DFT results

compound, symmetry, case, method, remark, phonon frequency (below which 50% of the heat is carried) [THz], phonon mean free path (below which 50% of the heat is carried) [nm]
ZnInGaO4, R3m, "Ca on In's site, ordered model, charge -1, no free-carrier scattering, 1e20 defects/cm³, 300 K, relaxation-time approximation", r2SCAN + T-matrix and Boltzmann transport, "this method missed its lab check on dopants that give free carriers; the defect's scattering is probably a little low; the real, disordered material conducts heat much less well", 1.7, 200
α-Al2O3, "R-3c, no. 167", "silver-for-aluminum substitution (AgAl), defect charge -2, Ag in a relaxed off-site position, scattering by free carriers excluded, 1e20 defects per cm³, at 300 K within the RTA", PBEsol (partly with r2SCAN force constants) + T-matrix and Boltzmann transport, the same calculation in r2SCAN missed its lab check on dopants that give free carriers; the defect's scattering is probably a little low; may not be converged in the phonon mesh, 5.1, 31